Th2Mo (I4/mcm); r²SCAN+rVV10; density: 11.83 g cm⁻³; ΔE vs. competing phases: 228 meV/atom; atomization energy per atom: 6.01 eV per atom; total density of states (TDOS) at EF: 1.29 per eV per atom
CsCaPO4 (P63); r²SCAN+rVV10; density: 3.38 g cm⁻³; ΔE vs. competing phases: 70 meV/atom; atomization energy per atom: 5.40 eV per atom
IrTaO4 (P2/c); DFT-r2SCAN; density: 10.85 g cm⁻³; atomization energy per atom: 6.44 eV per atom
Y2Sn (P63/mmc); DFT-r2SCAN; density: 5.92 g cm⁻³; ΔE vs. competing phases: 106 meV/atom; atomization energy per atom: 4.50 eV per atom; total density of states (TDOS) at EF: 0.56 per eV per atom
BaNi2Ge2 (I4/mmm); DFT-PBE; density: 6.46 g cm⁻³; ΔE vs. competing phases: 27 meV/atom; atomization energy per atom: 4.25 eV per atom; total density of states (TDOS) at EF: 0.63 per eV per atom
Ac4AsKTe4 (R-3m, no. 166); DFT-r2SCAN; density: 6.67 g cm⁻³; ΔE vs. competing phases: 12 meV/atom; atomization energy per atom: 4.48 eV per atom; total density of states (TDOS) at EF: 0.33 per eV per atom
IrSbSm (Pnma, no. 62); DFT-r2SCAN; density: 11.72 g cm⁻³; ΔE vs. competing phases: -10 meV/atom; total density of states (TDOS) at EF: 0.46 per eV per atom
Sr2MnFeO6 (P4/mmm); r²SCAN+U; density: 5.65 g cm⁻³; ΔE vs. competing phases: 25 meV/atom; total density of states (TDOS) at EF: 0.14 per eV per atom
BeO4RbV (F-43m, no. 216); DFT-r2SCAN; density: 3.10 g cm⁻³; ΔE vs. competing phases: -15 meV/atom; atomization energy per atom: 5.62 eV per atom
Y8N7 (Fm-3m); r²SCAN+rVV10; density: 5.73 g cm⁻³; ΔE vs. competing phases: 19 meV/atom; atomization energy per atom: 6.44 eV per atom; total density of states (TDOS) at EF: 0.16 per eV per atom
GaOBr (Pmmn); r²SCAN+rVV10; density: 5.23 g cm⁻³; ΔE vs. competing phases: 54 meV/atom; atomization energy per atom: 4.00 eV per atom
Ba2GeSi (Pmmn, no. 59); DFT-PBE; density: 4.78 g cm⁻³; ΔE vs. competing phases: 8 meV/atom; atomization energy per atom: 3.54 eV per atom; total density of states (TDOS) at EF: 0.31 per eV per atom
AlF4Na (Cmcm, no. 63); DFT-r2SCAN; density: 2.95 g cm⁻³; ΔE vs. competing phases: 2 meV/atom; atomization energy per atom: 4.98 eV per atom
O5Ra2Sc2 (Pbcm, no. 57), treated as non-magnetic; DFT-r2SCAN; density: 6.77 g cm⁻³; atomization energy per atom: 6.10 eV per atom
ThTeO4 (Pbcn); r²SCAN+D4; density: 8.47 g cm⁻³
rocksalt ITl; DFT-r2SCAN; density: 6.28 g cm⁻³; ΔE vs. competing phases: -161 meV/atom; atomization energy per atom: 2.43 eV per atom; vs measured: ITl (Cmcm): density = 7.09 g/cm³ (288 to 298 K), cohesive energy = 425 kJ/mol (heats of formation)